Simulation summary

Within HSE06, tetragonal ordered MgTe0.5Se0.5 (P4/mmm) (remark: doubtful: it includes the strain energy of another functional's geometry) is found to have a MgSe–MgTe mixing energy (Fm-3m endmembers as reference) of 57.18 meV atom⁻¹.
orthorhombic MoCo2 (Cmcm) (at 20 GPa) was studied in PBEsol+DMFT, where its largest long-lived d-shell local moment in the paramagnetic state equals 0.221 μB, its highest instantaneous on-site magnetic moment of the d electrons equals 1.743 μB and its effective mass enhancement equals 1.425.
Within r²SCAN, orthorhombic Ta2NbAsN2 (Amm2) is found to have an electronic density of states near the Fermi level (within about 0.2 eV) of 0.068 states/eV per atom.
Within r²SCAN, tetragonal ordered BeS0.5Te0.5 (I-42d) is found to have a frequency of the lowest Γ-point optical mode (negative values denote imaginary frequencies) of 126.9 cm⁻¹, an average ε∞ of 6.172, a long-wavelength refractive index n∞ averaged over polarisation directions of 2.484 and a refractive index difference ne − no of 0.007.
HfZrS4 (C2/m) (-1.5% uniaxial strain along [010]) was studied in LDA, where its computed electronic band gap equals 0.64 eV.
Within GGA-PBEsol, cubic CoAl7 (Fm-3m) (lattice fixed to that of CoPd7) is found to have an electronic density of states near the Fermi level (within about 0.2 eV) of 0.512 states/eV per atom and a highest spin moment of any atom of 0.000 μB.
Within r²SCAN, LiLuOS (P4/nmm) is found to have an atomic volume of 15.0 Å³ per atom.
Within HSE06, tetragonal RhSn2 (I4/mcm) ((001) in-plane biaxial strain of +2%) is found to have a frequency of the lowest Γ-point optical mode (negative values denote imaginary frequencies) of 74.31 cm⁻¹.
tetragonal Ta2Sn (I4/mmm) was studied in HSEsol, where its frequency of the lowest Γ-point optical mode (negative values denote imaginary frequencies) equals 158.4 cm⁻¹.
Within r2SCAN+D3(BJ), monoclinic NbW2S4Te2 (Cm) (remark: without LO-TO splitting) is found to have a maximum zone-center phonon frequency (no LO-TO splitting) of 396 cm⁻¹.
Within r2SCANh, ScBiS3 (R3c) is found to have a computed electronic band gap of 2.47 eV.
Within LDA, trigonal Mg3Cd2HgTe6 (P3m1) is found to have an atomic volume of 33.4 Å³ per atom.
Within r²SCAN, cubic ZnTe (F-43m) (under uniaxial strain of +1.5% in the [111] direction) is found to have a length of lattice vector a of 6.131 Å, a density ρ of 5.562 g/cm3, an average nearest-neighbour interatomic distance of 2.651 Å, a shortest Te nearest-neighbour distance of 2.651 Å, a longest Te–X distance (X = first-shell neighbor) of 2.667 Å and a ⟨ε⊥⟩ of -0.323 %. In experiments on unstrained ZnTe (F-43m), the density is 5.6 g/cm³. In experiments on unstrained ZnTe (zincblende, F-43m), a = 6.09 Å (300 K).
Within PBEsol+DMFT, trigonal ordered W0.75Mo0.25S0.75Se1.25 (P3m1) is found to have a largest long-lived d-shell local moment in the paramagnetic state of 0.000 μB and a highest instantaneous on-site magnetic moment of the d electrons of 1.749 μB.
rhombohedral Na5CuSb2 (R-3m) was studied in HSE06, where its computed electronic band gap equals 0.95 eV.
hexagonal TaZn3 (P-6m2) (lattice fixed to that of TaAu3) was studied in WC, where its electronic density of states near the Fermi level (within about 0.2 eV) equals 0.565 states/eV per atom and its mean magnitude of the group velocity on the Fermi surface equals 5.002 10⁵ m/s.